DFT results

| Compound | Space group | Method | Computed energy band gap [eV] | observed |
|---|---|---|---|---|
| Mo1 N3 Y1 | Cmcm | sX-LDA | 1.2 | - |
| As1 Ba4 Br1 Cl1 Rh1 | P2/m | EV93 | 1.1 | - |
| Ca2 Hg1 Rh2 | Immm | r2SCAN | 0.0 | - |
| trilithium bismuthide | Immm | LDA | 0.5 | Li3Bi (Fm-3m): band gap = 0.7 eV (thermal gap) |